Calculated properties

r2SCAN + T-matrix and Boltzmann transport predicts that As on O's site in α-Ga2O3 [R-3c] (charge +5, As relaxed off the site, like an interstitial beside a vacancy, no free-carrier scattering, 1e20 defects/cm³, averaged over directions) (remark: this method missed its lab check on dopants that give free carriers; the defect's scattering is probably a little low; rough, as a distortion around the defect is nearly unstable) has a relative reduction in κph (300 K) of 46 % and an additional thermal resistivity at room temperature of 51 m K/kW. r2SCAN on r2SCAN+rVV10 geometries predicts that a Cl atom (bonded to Ti of the surface; one of 2 alike) of reacted SiCl2 (split into Si (on Si and Ti) and 2 × Cl (on Ti)) on clean (001) face of TiSi2 in the C54 structure (areal coverage of 0.64 per square nanometer) (remark: the thin slab distorts; the surface is metastable, as it has a lower form; other products may be lower) has a ground-state q_Bader(Cl) of -0.63 e, a final-state Bader charge of Cl, including the core-hole charge of -0.01 e and a ΔN_Bader of the adsorbate (core-hole state minus ground state, overestimates charge transfer) of 0.44. HISS predicts that a C_O center in baddeleyite (zirconium oxide) (at the O site with 4 Zr neighbors (average distance 2.21 Å), spin moment 0 μB in the 0 charge state and 1 μB in the -1 charge state, with the 0 charge state in a metastable structure) (remark: one charge is never the lowest (negative U); a lower electronic state was found; one vibration describes it poorly; from an extrapolated curve; such values missed their lab check) has a mean number of phonons emitted (Huang–Rhys factor) on relaxing in charge state -1 from the charge 0 geometry of 100. HSE06 predicts that Ca on Al's site next to Ca on Al's site in α-Al2O3 [R-3c] (in its lowest form at each charge) (remark: not checked against measurements) has a relaxation volume of the defect with charge 0 of 25.3 Å3, a biaxial strain coefficient of the formation energy, (001) plane, tensile strain positive, charge state q = 0 of -764 meV/%, a rate of change of the formation energy with uniaxial-stress tensile strain along [100], q = 0, lowest value over orientations of -329 meV/% and a highest slope of formation energy vs. tensile strain among defect orientations, uniaxial stress along [100], charge 0 of -215 meV/%. r2SCAN predicts that the recoil ejection of SiF(OH) from the surface of α-cristobalite SiO2(101) (4.9 F/nm²) with 0.6 HF/nm² added (whole SiF(OH) group kicked along the outward surface normal, 2 Si–O bonds to the surface, group's Si atom 1.47 Å below the topmost atom, 1.63 nm² cell, 0 K) (remark: not checked against measurements) has a neutral SiF(OH) removal energy at frozen geometry of 10.75 eV. r2SCAN + one-dimensional multiphonon theory with HSE06 coupling predicts that Tc on Ti's site in tetragonal SrTiO3 [I4/mcm] (net spin 3 μB at charge 0 and 2 μB at charge -1) (remark: one charge would lose its carrier to a band; depends on the cell's size; may include a distortion of the host itself; such values missed their lab check badly, and real capture can be far faster) has a direct multiphonon-emission cross section for conduction-band electron capture at room temperature, q = 0 of 1.2e-16 cm². rev-vdW-DF2 predicts that SiH3N(CH3)2 on Si-terminated tetragonal MoSi2(112) with 1.8 C6H6 nm⁻² preadsorbed (1.65 nm² surface supercell) (remark: an adsorbed state may be short-lived) has a total net Bader charge summed over the adsorbate atoms of -0.04 e, an adsorption-induced work function shift Δφ of -0.42 eV and a highest harmonic vibrational frequency of the adsorbate of 3058 cm⁻¹. r2SCAN+rVV10//rev-vdW-DF2 gives the reaction RuCp2(g) + CH3CH(CH3)OH(g) → Ru(s) + 2 CpH(g) + CH3C(CH2)OH(g) (remark: this method missed its lab check, putting depositions too far uphill) a free energy of reaction, ΔGr, at 400 °C and a partial pressure of 1 bar for each gas of 0.10 eV. r2SCAN-D4//ωB97X-D3(BJ) gives the gas-phase dissociative electron attachment e⁻ + YH(OiPr)2 → Y(OiPr)2 + H⁻ (remark: not checked against measurements) a thermodynamic energy threshold E_thr at 0 K of 2.10 eV. DD-PBE0 on HSE06 geometries gives V_O-Si_Y in cubic yttrium(III) oxide [Ia-3] (charge +2, spin 1/2, on the Y site with 6 O at a mean 2.28 Å, about C1 symmetry, nucleus: Y with 5 O at 2.19 to 2.46 Å, with the most spin) a N↑ − N↓ in the atom's Voronoi cell of 0.233 electrons. HSE06 gives O vacancy decorated with 2 H atoms near the amorphous ZrO2/amorphous Al2O3 interface (0.1 angstroms inside the Al2O3 (amorphous) from interface 1) (remark: one site in one model; a nearby site is lower; a lower state of another sort isn't counted; this method missed its lab check) a (+2/0) charge transition level above the a-ZrO2 VBM of 3.54 eV. r2SCAN molecular dynamics gives the recoil ejection of MoS from the surface of initially bare Mo(110), then modified (added S: 1.2 per nm²) (kick along the outward normal to the group MoS as a whole with ligands that it shared with its neighbours, which has 10 Mo-Mo and 3 S-Mo bonds to the surface and whose Mo lies 1.66 Å below the highest atom, 0.84 nm² cell at 0 K, one trajectory after a recoil of 10.77 eV, the departing fragment being the kicked atoms with any ligands that hung on them, less any that have broken away) a surface-normal kinetic energy of the escaping fragment at 14.31 fs of 8.92 eV, a surface-normal kinetic energy of the escaping fragment at 28.76 fs of 6.41 eV, a surface-normal kinetic energy of the escaping fragment at 47.12 fs of 4.17 eV, a surface-normal kinetic energy of the escaping fragment at 69.28 fs of 2.51 eV, a surface-normal kinetic energy of the escaping fragment at 101.69 fs of 0.65 eV and a surface-normal kinetic energy of the escaping fragment at 169.54 fs of 0.74 eV.